Calculated properties

compound	case	functional	remark	shortest pseudocubic lattice parameter [angstrom]	intermediate pseudocubic lattice parameter [angstrom]	maximum pseudocubic lattice parameter [angstrom]
tetragonal (P42/nmc) phase of Hf$_{0.5}$Zr$_{0.5}$O$_{2}$ doped with Mn on 9.38% of cation sites, with 4.69% of the O sites vacant for charge compensation	fully relaxed, single Zr$_{15}$Hf$_{14}$Mn$_{3}$O$_{61}$ SQS	LDA	not checked against measurements; the tetragonal cell is distorted, and is tetragonal only on average; an electronic state is unsure	5.048	5.049	5.052
Y-substituted polar orthorhombic ZrO$_{2}$ with Y on 6.25% of cation sites and 1.56% of the O sites vacant to compensate it	+1% biaxial strain relative to the polar phase's (001) plane, lowest-energy orientation for this phase, one Zr$_{30}$Y$_{2}$O$_{63}$ SQS cell	r2SCAN+rVV10	not checked against measurements	5.052	5.127	5.333
monoclinic (P21/c) Hf0.5Zr0.5O2 with Ba on 6.25% of the cation sites and compensating vacancies on 3.12% of the O sites	stress-free, one quasi-random Hf15Zr15Ba2O62 cell	LDA	not checked against measurements	5.050	5.220	5.234
orthorhombic antipolar Hf$_{0.5}$Zr$_{0.5}$O$_{2}$ (space group No. 61, Pbca) containing lutetium on 12.5% and niobium on 12.5% of its cation sites	fully relaxed, single Hf$_{12}$Zr$_{12}$Lu$_{4}$Nb$_{4}$O$_{64}$ SQS	r2SCAN+rVV10	not checked against measurements	5.011	5.073	5.237
tetragonal Hf$_{0.5}$Zr$_{0.5}$O$_{2}$ (P42/nmc) whose cation sites are 6.25% Gd and 3.12% Ge and whose O sites are 1.56% vacant for charge compensation	fully relaxed, single Zr$_{15}$Hf$_{14}$Gd$_{2}$GeO$_{63}$ SQS	r2SCAN+rVV10	not checked against measurements	5.089	5.090	5.165
tin-doped tetragonal-phase HfO$_{2}$ (P42/nmc), doping level 18.8% of cation sites	fully relaxed, single Hf$_{26}$Sn$_{6}$O$_{64}$ SQS	r2SCAN+rVV10	not checked against measurements; the tetragonal cell is distorted, and is tetragonal only on average	5.054	5.070	5.243
ZrO$_{2}$:Gd,Ge (P21/c monoclinic), Gd on 12.5% and Ge on 6.25% of cation sites, compensating vacancies on 3.12% of O sites	fully relaxed, single Zr$_{26}$Gd$_{4}$Ge$_{2}$O$_{62}$ SQS	LDA	not checked against measurements	5.117	5.153	5.317
tetragonal (P42/nmc) Hf0.5Zr0.5O2 with Mg on 3.12% of the cation sites and compensating vacancies on 1.56% of the O sites	clamped to the polar phase's (001) plane at -2% biaxial strain, in its own lowest orientation, one quasi-random Zr16Hf15MgO63 cell	LDA	not checked against measurements	4.896	5.084	5.111